Al_{Ir} in Al3Ir intermetallic (P6_3/mmc, hexagonal) was studied in PBEsol + defect scattering theory (remark: not checked against measurements; the lattice has imaginary phonons in one or more functionals), where its residual resistivity in the dilute limit (averaged over directions) equals 49.3 μΩ cm per at.%.
Interstitial P in RuAl (Pm-3m) was studied in PBEsol + defect scattering theory (remark: not checked against measurements; a host atom left its site as it relaxed), where its residual resistivity in the dilute limit equals 4.00 μΩ cm per at.%.